First-principles data

- MgScMoO4 [Imma]: r2SCAN+U formation energy -2.96 eV atom⁻¹
- SrCaSb4 [Pm]: r2SCAN+rVV10 formation energy -0.77 eV atom⁻¹
- C22H26Cd2N8O18 [P-1]: r2SCAN+rVV10 formation energy -0.50 eV atom⁻¹
- Li2(SH)(SeH) [Pm]: r2SCAN formation energy -0.80 eV atom⁻¹
- Ca3TeSe2 [Immm]: r2SCAN+rVV10 formation energy -2.17 eV atom⁻¹
- C12H12O2S [P1]: r2SCAN+rVV10 formation energy -0.12 eV atom⁻¹
- HoPtAs [P63/mmc]: r2SCAN formation energy -1.38 eV atom⁻¹
- Bi6AtO12 [R-3]: r2SCAN+rVV10 formation energy -1.14 eV atom⁻¹
- La8CuSn2 [C2/m]: r2SCAN formation energy -0.40 eV atom⁻¹
- MgNi5Zn4 [P4/mmm]: r2SCAN formation energy -0.22 eV atom⁻¹
- Pd6GaGe [I-42m]: r2SCAN formation energy -0.46 eV atom⁻¹
- Cr3SnS8 [R-3m]: r2SCAN formation energy -0.64 eV atom⁻¹
- NaNpMo2O8 [I-4]: r2SCAN formation energy -2.56 eV atom⁻¹
- BaSrTcO4 [I4mm]: r2SCAN formation energy -2.58 eV atom⁻¹
- Y4CoCu3 [P4/mmm]: r2SCAN formation energy -0.19 eV atom⁻¹
- HoScO2Se [P21/m]: r2SCAN formation energy -3.36 eV atom⁻¹